DFT-LDA gives Sr2PtAuN in P4/mmm a volume of 21.0 A^3/atom.